DFT results

With PBEsol, we obtain for a neutral Pt vacancy (site 2 of 3) in Pt5Cu7 [C2/m] (36-atom cell, Pt-rich) a defect formation energy of 1.6 eV. Calculations on a neutral Ca vacancy (site 3 of 4) in Ca7Sn2GeN2 [Cmmm] (24-atom cell, from the pure elements) with MS1 (remark: doubtful: it includes the strain energy of another functional's geometry) yield a defect formation energy of 3.2 eV.